optB88-vdW//rev-vdW-DF2 gives the reaction TiCpNCl2* → TiNCl2* + (Cp)* on N/Ti-terminated TiN(100) (remark: the same calculation in rev-vdW-DF2 missed its lab check) a forward activation barrier from the adsorbed reactant of 1.78 eV.
HSE06 predicts that one added water molecule (whole or as two hydroxyls) in amorphous In-Ga-Zn oxide (In:Ga:Zn = 3:1:2) (at a site beside a void where it rests at charge 0 as two hydroxyls, with O bonded to In at 2.19 Å, In at 2.21 Å, In at 2.27 Å, and O bonded to Zn at 2.03 Å, In at 2.10 Å, Fermi level at the conduction band minimum, against water vapour) (remark: a learned potential made the glass; not checked against measurements, and a related check on crystals missed; without dispersion; one site in one model; includes a lasting rearrangement of the glass) has a defect formation energy, q = 0 of -1.19 eV.
r²SCAN predicts that a Zn atom (bonded to 4 O; 2.60 Å from the defect) at interstitial H (charge -1; as a hydroxyl; nearest metals Zn at 2.6 Å, In at 2.7 Å, In at 2.7 Å, In at 2.7 Å and In at 2.9 Å) in amorphous InGaZnO₄ quenched at 270 K/ps (remark: not checked against measurements; a learned potential made the glass; it may ionize in a larger cell; metals trap two of the electrons, and in HSE06 such forms are almost never as stable as charge +1; without the cell's charged background, about 0.2 eV higher per unit of positive charge; with the core hole its sign may differ) has an initial-state Zn 1s core-level binding energy shift relative to the Zn average in the defect-free film of -0.10 eV and a Zn 1s binding energy shift in the initial-state approximation, relative to the same atom without the defect of -0.16 eV.
r2SCAN-D4/SMD//B3LYP-D4 gives water attack on cluster-modeled SiO₂ (Si(OSiH₃)(OH)₂-OSiH₃) with Si-O bond rupture in aqueous solution (3 further explicit waters, in pure water, associative path) (remark: this method missed its lab check; in ωB97M-V/SMD it lies below a neighboring minimum, so is no barrier from that side) a relative Gibbs energy of TS1 (Si-O formation, 25 °C, separated reactants taken as zero) of 49.2 kJ/mol, a relative Gibbs energy of TS2 (2 H transfers, 25 °C, separated reactants = 0) of 68.7 kJ/mol, a free energy of the H-transfer transition state TS3 relative to the isolated reactants at 25 °C of 66.1 kJ/mol and a ΔG‡ of TS4 (Si–O bond scission) measured from the separated reactants at 25 °C of 74.9 kJ/mol.
r²SCAN predicts that an O vacancy holding one H in amorphous In-Ga-Zn oxide (In:Ga:Zn = 1:3:2) (charge -1, with H bonded to Ga at 1.68 Å, Ga at 1.89 Å, and 2.67 Å from the nearest O) (remark: a learned potential made the glass; this method's wavenumbers just missed their lab check) has a maximum harmonic vibrational wavenumber of H of 1549 cm-1 and a net atomic charge of H from Bader analysis of -0.50 e.
r2SCAN ΔSCF on r2SCAN+rVV10 geometries gives a Cl atom (in Cl3Hf; bonded to Hf; one of 3 alike) of the adsorbed product of the step O-H* + HfCl4 → O-HfCl3* + HCl on dried amorphous SiO₂ substrate with exposed, strained silicon sites and 1.4 × 10¹⁴ free OH groups per cm² (coverage 0.69 per nm²) (remark: its lab check passed, but had no case like this; one small patch, and a learned potential made the glass; the surface is metastable, as it has a lower form; the product may have lower forms) a Cl 2p3/2 core-level binding energy (CLBE, from the surface's pre-adsorption vacuum level, aligned to one measured peak) of 205.36 eV.
HSE06 predicts that wurtzite AlN with Ca on 16.7% of the cation sites and Ge on 16.7% of the cation sites (stress-free, one quasi-random Al32Ca8Ge8N48 cell) (remark: the same calculation in r2SCAN+rVV10 missed its lab check) has an electromechanical coupling factor kt² of 4.4 %.
ωB97X-D3(BJ) gives gaseous CH2C≡CH⁺ (singlet, cation of: propargyl radical) a zero-point energy correction of 1.172 eV, a lowest harmonic vibrational frequency of 257 cm-1 and a highest vibrational frequency in the harmonic approximation of 3377 cm-1.